DFT results

According to ωB97M-V//ωB97X-D3(BJ), the gas-phase dissociation GaMe2(OSiH3)⁺ → GaMe(OSiH3) + CH3⁺ (remark: not checked against measurements) has a ΔE of dissociation at 0 K of 3.77 eV.
At the r²SCAN-D4//ωB97X-D3(BJ) level, the gas-phase dissociative ionization e⁻ + NS → N + S⁺ + 2 e⁻ (remark: not checked against measurements) shows a reaction threshold energy from thermochemistry at 0 K of 15.19 eV.
At the DFT-PBEsol level, vacancy-mediated Ni diffusion on the Mg sublattice in periclase (MgO) (path: the lowest for long-range travel, charge -2) (remark: a rival form or path lies close; the supercell may bias an open shell's anisotropy; not checked against measurements) shows a lowest eigenvalue of the saddle-point elastic dipole tensor relative to the orientation-averaged ground state (positive for lattice expansion) of 1.4 eV, an intermediate principal value of the saddle-point elastic dipole tensor relative to the orientation-averaged ground state (positive = expansive) of 2.0 eV and a largest principal value of the saddle-point elastic dipole tensor relative to the orientationally averaged ground-state dipole tensor (positive for lattice expansion) of 13.2 eV.
According to r²SCAN on HSE06 geometries, C on O's site next to N on O's site in monoclinic HfO2 (P21/c) (charge 0, spin 1/2, on the O site with 4 Hf at a mean 2.20 Å and the O site with 3 Hf at a mean 2.08 Å, about C1 symmetry, nucleus: O with 3 Hf at 2.02 to 2.14 Å, 2.92 Å from the atom with the most spin) (remark: this charge is never the stable one; in a test radical the isotropic part was over 25% off the all-electron value) has an isotropic ¹⁷O HFCC of -10.5 MHz and an electron–nuclear dipolar coupling constant T for ¹⁷O (A∥ = A_iso + 2T) of -4.12 MHz.
At the harmonic transition-state theory on rev-vdW-DF2 level, the reaction Rh(CH3CH(CH2)CH3)F* → Rh(CH3CH(CH2)CH3)* + F* on Al/Rh-terminated RhAl(110) (remark: this method missed its lab check on barriers) shows a decadic logarithm of the forward rate coefficient in s⁻¹ at 200 °C of 10.4, a decadic logarithm of the forward rate coefficient in s⁻¹ at 300 °C of 10.8, a decadic logarithm of the forward rate coefficient in s⁻¹ at 400 °C of 11.1 and a log10 of the reverse rate constant in s⁻¹ at 300 °C, per site at unit coverages of 7.0.
At the HSE06-D3(BJ)//r²SCAN+rVV10 level, the etch step (*Cl)2(*N)GaCl → the surface without it + GaCl3(g) (GaCl3 leaving; once the site has reacted with 3 Cl2) on clean GaN(10-10) surface (0.99 nm² supercell) (remark: not checked against measurements; it's only for a move to another site) shows a reaction energy (to the adsorbed products, before desorption) of -1.13 eV.
At the r²SCAN+rVV10 level, the reaction HfCp(OMe)3 → C8H13HfO3* + H* (by C-H scission; HfCp(OMe)3 = (cyclopentadienyl)trimethoxohafnium) at a full inhibitor layer of butanethiol (bound by BuSH → C4H9* + S* + ½ H2; 2.7 per nm²) on bare W(110) (1.48 nm² cell) shows a Bader charge of the reacting W atom at the transition state of 0.34 e, a Bader charge of the reacting C atom at the transition state of 0.41 e and a Bader charge of the reacting H atom at the transition state of -0.20 e.
According to ωB97M-V//r²SCAN+rVV10, the reaction HfCpCl3 → Hf(C5H5)Cl2* + Cl* (HfCpCl3 = trichloro(cyclopentadienyl)hafnium) on amorphous Ta2O5 with 4.7 OH per nm² (1.27 nm² cell) (remark: r2SCAN+rVV10 missed its lab check on barriers; includes a surface proton's move; one patch of a glass that a learned potential made; the saddle may be that of another motion; the slab has a lower form) has a barrier height measured from the adsorbed state of 0.91 eV.
At the transition-state theory on r²SCAN+rVV10 level, isopropoxodimethylaluminium adsorbed on a full inhibitor layer of acetylacetone (enol) (bound by Hacac → C5H7O2* + ½ H2; 2.5 per nm²), less one molecule per cell, on bare Ru(0001) slab (in-plane cell area 1.57 nm², pressure of the gas 10 Pa) (remark: not checked against measurements; with estimated vibrations) shows a log10 θeq of the intact molecule at 250 °C, neglecting reactions of 0.0.
At the transition-state theory on HSE06-D3(BJ)//r²SCAN+rVV10 level, tetrakis(dimethylamido)hafnium adsorbed on NH2/NH3-terminated AlN(0001), with NH2 on 3/4 and NH3 on 1/4 of the topmost Al atoms (in-plane cell area 1.00 nm², pressure of the gas 10 Pa) (remark: not checked against measurements; the polar slab has an unscreened field) shows a log10 θeq of the intact molecule at 250 °C, neglecting reactions of -9.1.
At the DFT-r2SCAN level, the 10 O atoms (those within 4 Å of the defect) at an O vacancy (charge +2; the missing O was bonded to 3 In and 1 Zn; nearest metals Zn at 1.7 Å, In at 2.6 Å, In at 2.7 Å, In at 2.8 Å and Zn at 3.2 Å) in amorphous indium-zinc oxide (1:3 In:Zn) (remark: not checked against measurements; a learned potential made the glass; includes a lasting rearrangement of the glass; without the cell's charged background, about 0.2 eV higher per unit of positive charge) shows an average initial-state O 1s BE shift vs. the same atoms in the defect-free cell of 0.13 eV.
According to DFT-HSE06, the point defect As_{O} in tetragonal PbTiO3 (site 1b, first coordination shell 1 × Ti, average site–Ti distance 1.76 Å) (remark: the host's gap is unsure; not checked against measurements) has a (+3/-1) defect level above the top of the valence band of 1.59 eV and a (+3/-1) defect level below the bottom of the conduction band of 1.56 eV.